crystal, case, method, remark, result
"amorphous mixed oxide of indium, gallium and zinc in the atomic proportions 2:1:3", "In atom (neighbours O at 2.15, 2.18, 2.20 and 2.21 Å; H at 1.74 Å; nearest metal Zn at 3.00 Å; 1.74 Å from the defect) at an O vacancy holding two H (charge 0; as two H on metals; the missing O was bonded to 4 In; nearest metals In at 2.2 Å, In at 2.3 Å, In at 2.4 Å, In at 2.8 Å and Zn at 3.0 Å)", DFT (r2SCAN), "such values missed their lab check, which had only other elements; a learned potential made the glass", nuclear quadrupole interaction constant C_Q(¹¹⁵In) -286 MHz; quadrupolar asymmetry 0.81
Ag/Ir(100) (single adatom), -, r2SCAN+rVV10, this method missed its lab check on metal adatoms, "Ead, free-atom reference (negative for exothermic adsorption) -3.563 eV"